Calculated properties

## tetragonal KNaLa2Sn4O12 (space group I4/mmm)
r²SCAN results
remark: doubtful: the cell and its end members may not have kept one structure
excess enthalpy over a mechanical mixture of P4/mmm KLaSn2O6 and P4/mmm NaLaSn2O6: 0.375 meV atom⁻¹